compound  symmetry  system  method  remark  result
orthorhombic InPSTe2  No. 44  under 0.5 GPa pressure  DFT-r2SCAN  doubtful  density of states within about 0.2 eV of the Fermi energy 0.312 states/eV per atom
HfZrSe2Te2  P-3m1  on the lattice of HfTiSe2Te2  HSE06+D3(BJ)  doubtful  density of states within about 0.2 eV of the Fermi energy 0.199 states/eV per atom
Pd2Pb  P63/mmc  -  vdW-DF-cx  doubtful: the average over energy may be far from the value at the Fermi level itself, and can even change the other way  density of states within about 0.2 eV of the Fermi energy 0.523 states/eV per atom
cubic PdSi2  No. 225  -  DFT (LDA)  -  density of states within about 0.2 eV of the Fermi energy 0.307 states/eV per atom; mean magnitude of the group velocity on the Fermi surface 8.009 10⁵ m/s
tetragonal Zn2ScPd3  No. 123  -  M06-SX  -  density of states within about 0.2 eV of the Fermi energy 0.223 states/eV per atom
trigonal BaFeGeO6  No. 149  -  DFT-r2SCAN  doubtful  density of states within about 0.2 eV of the Fermi energy 0.535 states/eV per atom
rhombohedral Ti2GaC  No. 160  +2% [1-100] uniaxial strain, lateral dimensions fixed  r2SCAN+SOC  -  density of states within about 0.2 eV of the Fermi energy 0.296 states/eV per atom; mean magnitude of the group velocity on the Fermi surface 4.747 10⁵ m/s
rhombohedral Ga4NAs2Sb  No. 160  -  vdW-DF2  -  density of states within about 0.2 eV of the Fermi energy 0.136 states/eV per atom
cubic Fe6PtPd  No. 225  -  MS2  -  density of states within about 0.2 eV of the Fermi energy 1.010 states/eV per atom; spin polarization near the Fermi level -70.83 %; maximum atom-resolved spin moment 2.865 μB
tetragonal LaCoIn5  No. 123  -  revTPSS  -  density of states within about 0.2 eV of the Fermi energy 0.402 states/eV per atom
orthorhombic MnRhNiIn  No. 47  -  DFT-HSE06  -  density of states within about 0.2 eV of the Fermi energy 0.202 states/eV per atom; spin polarization near the Fermi level 4.17 %; maximum atom-resolved spin moment 4.282 μB
NiAg5In4  C2/m  -  DFT-HSE06  -  density of states within about 0.2 eV of the Fermi energy 0.353 states/eV per atom
orthorhombic Y3ZrAs4  No. 65  -  DFT-HSE06  -  density of states within about 0.2 eV of the Fermi energy 0.212 states/eV per atom
tetragonal CsBe4Sb3  No. 123  in the CsBe4As3 lattice  DFT-r2SCAN  -  density of states within about 0.2 eV of the Fermi energy 0.048 states/eV per atom; GH 34.87 GPa; Young's modulus (Voigt–Reuss–Hill average) 92.65 GPa; elastic tensor component C11 151.4 GPa; elastic tensor component C12 49.24 GPa; elastic tensor component C13 72.39 GPa
TaNi4  R-3m  -  WC  -  density of states within about 0.2 eV of the Fermi energy 1.559 states/eV per atom; spin polarization near the Fermi level -50.61 %; maximum atom-resolved spin moment 0.613 μB
tetragonal Nb4ZrC4  No. 87  in the Hf4ZrC4 lattice  DFT-PBEsol  -  density of states within about 0.2 eV of the Fermi energy 0.464 states/eV per atom
rhombohedral Sc3Rh4Zn  No. 166  -  DFT-PBEsol  -  density of states within about 0.2 eV of the Fermi energy 0.299 states/eV per atom
tetragonal IrAl5  No. 123  -  DFT-HSE06  -  density of states within about 0.2 eV of the Fermi energy 0.271 states/eV per atom
CeLi2In  Fm-3m  -  optPBE-vdW  -  density of states within about 0.2 eV of the Fermi energy 1.873 states/eV per atom; mean magnitude of the group velocity on the Fermi surface 0.625 10⁵ m/s; spin polarization near the Fermi level 85.68 %; maximum atom-resolved spin moment 0.931 μB
tetragonal Ti4Ni  No. 87  -  r2SCAN-L  doubtful: the average over energy may be far from the value at the Fermi level itself, and can even change the other way  density of states within about 0.2 eV of the Fermi energy 1.349 states/eV per atom
A15 V3Sb  Pm-3n  -  DFT-PBEsol  doubtful: the average over energy may be far from the value at the Fermi level itself, and can even change the other way  density of states within about 0.2 eV of the Fermi energy 0.623 states/eV per atom
tetragonal CoNi5  No. 123  +0.5% equibiaxial strain in (001)  HSE03  -  density of states within about 0.2 eV of the Fermi energy 0.499 states/eV per atom; spin polarization near the Fermi level -59.18 %; maximum atom-resolved spin moment 2.140 μB
tetragonal RhNi  No. 141  -  DFT-r2SCAN  -  density of states within about 0.2 eV of the Fermi energy 1.559 states/eV per atom; mean magnitude of the group velocity on the Fermi surface 2.640 10⁵ m/s
tetragonal LaCoAl6  No. 123  -  BEEF-vdW  -  density of states within about 0.2 eV of the Fermi energy 0.429 states/eV per atom
monoclinic TiPtTe4  No. 10  under 2 GPa pressure  OFR2  -  density of states within about 0.2 eV of the Fermi energy 0.565 states/eV per atom
BiAlPAs  Pmm2  -  DFT-PBEsol  -  density of states within about 0.2 eV of the Fermi energy 0.270 states/eV per atom
orthorhombic VS2  No. 42  -  LDA (VWN)  -  density of states within about 0.2 eV of the Fermi energy 1.032 states/eV per atom; mean magnitude of the group velocity on the Fermi surface 1.946 10⁵ m/s; maximum atom-resolved spin moment 0.000 μB
cubic Au  No. 225  -  MS1  -  density of states within about 0.2 eV of the Fermi energy 0.281 states/eV per atom; mean magnitude of the group velocity on the Fermi surface 13.50 10⁵ m/s
hexagonal CeSF  No. 194  -  PBEsol+SOC  -  density of states within about 0.2 eV of the Fermi energy 2.869 states/eV per atom; maximum atom-resolved spin moment 0.844 μB; max. abs. orbital moment on a single atom 0.926 μB
tetragonal BaMg2LaFe  No. 123  -1% equibiaxial strain in (001)  DFT-r2SCAN  -  density of states within about 0.2 eV of the Fermi energy 0.838 states/eV per atom; E(ε) − E(0) 1.187 meV atom⁻¹; average in-plane stress (tensile positive) -0.668 GPa
orthorhombic TaCo2Pd  No. 59  -  DFT-r2SCAN  -  density of states within about 0.2 eV of the Fermi energy 0.868 states/eV per atom; spin polarization near the Fermi level -45.83 %; maximum atom-resolved spin moment 1.327 μB
tetragonal Sc4ZrN5  No. 87  +1% equibiaxial strain in (100)  MS0  -  density of states within about 0.2 eV of the Fermi energy 0.143 states/eV per atom